Computed values

| Crystal | Space group | Theory | Remark | Bulk modulus B [GPa] | observed |
|---|---|---|---|---|---|
| GaAl5N5P | P3m1, trigonal | MACE-MPA-0 (machine-learned potential) | - | 150 | - |
| Ti2FeCoAl8 | I4/mmm | DFT (PBEsol) | - | 123 | - |
| BiSbS2Br2 | P-1, triclinic | DFT-LDA | - | 32 | - |
| LiSnAs | R-3m, rhombohedral | DFT-LDA | - | 47 | - |
| Fe7Al2 | P-3m1, trigonal | EAM (force field) | - | 152 | - |
| ZrIn2Ga | I4/mmm, tetragonal | DFT (PBEsol) | - | 96 | - |
| MgSnP2O8 | C2/m, monoclinic | DFT (PBEsol) | - | 83 | - |
| Cu4Sn2Se3STe2 | P1, triclinic | DFT (PBEsol) | - | 62 | - |
| scandium trialuminide | R-3m, rhombohedral | DFT (PBEsol) | - | 92 | ScAl3 (L1_2, Pm-3m): bulk modulus 99 GPa (298 K) |
| MgSc2GeO6 | R3, rhombohedral | DFT (PBEsol) | - | 167 | - |
| WNi4 | R-3m, rhombohedral | PET-OMat-S (machine-learned potential) | - | 206 | - |
| LiMgAs | F-43m | PET-OMAD-S (machine-learned potential) | - | 51 | - |
| Al4Ga2SbAs5 | R3, rhombohedral | DFT (PBEsol) | - | 67 | - |
| BePb3S4 | C2/m, monoclinic | PET-OMat-S (machine-learned potential) | - | 24 | - |
| magnesium polonide | F-43m, cubic | PBEsol+SOC | - | 29 | - |
| La2Bi2O4SeS | Pm, monoclinic | DFT (PBEsol) | - | 80 | - |
| GaAl2P3 | Immm, orthorhombic | DFT (PBEsol) | - | 104 | - |
| K2LiP | R3m, rhombohedral | optB88-vdW | doubtful: it relaxed to a cell whose proportions differ from the given one's by over 8% | 15 | - |
| Sc3RuLiAg | I4/mmm, tetragonal | HSE06 hybrid DFT | - | 74 | - |
| SnSiO4 | C2221 | r2SCAN meta-GGA | - | 13 | - |
| LuInN2 | I4_1/amd, tetragonal | r2SCAN meta-GGA | - | 183 | - |
| TiNb3C2P2 | P3m1, trigonal | DFT (PBEsol) | - | 232 | - |
| In4Sn2TeS | I-4, tetragonal | DFT (PBEsol) | - | 39 | - |
| Hf2Zn2Sn | Cmmm, orthorhombic | DFT (PBEsol) | - | 121 | - |
| YBiV2O8 | I-4m2, tetragonal | r2SCAN meta-GGA | - | 133 | - |
| Ba2ZnO2BrCl | Cm, monoclinic | MACE-MPA-0 (machine-learned potential) | - | 32 | - |
| MnFe3 | Pm-3n, cubic | SevenNet-l3i5 (machine-learned potential) | - | 205 | - |
| Zr6GaSb | Pm-3 | PET-OMat-S (machine-learned potential) | - | 95 | - |
| W2Nb2S4TeSe3 | Pm | rVV10 | - | 47 | - |
| LaSc2Ga2 | I4/mmm, tetragonal | DFT (PBEsol) | - | 68 | - |
| Sn3PbGe2Si2 | C2, monoclinic | PET-OMAD-S (machine-learned potential) | - | 51 | - |
| NbPd | P4/nmm | HSE06 hybrid DFT | - | 204 | - |